Simulation summary

[HSE06 on r²SCAN geometries] a-InGaZnO₄ model prepared by cooling at 270 K/ps, O atom (bonded to 3 In and 1 Ga; 2.68 Å from the defect) at an O vacancy holding one H (charge -1; as H on metal; the missing O was bonded to 2 In, 1 Ga and 1 Zn; nearest metals In at 1.9 Å, Ga at 1.9 Å, Zn at 2.0 Å, In at 2.7 Å and Ga at 3.6 Å) (remark: such values missed their lab check; a learned potential made the glass; it may ionize in a larger cell; metals trap two of the electrons, and in HSE06 such forms are almost never as stable as charge +1): ¹⁷O quadrupolar coupling constant C_Q = 3.18 MHz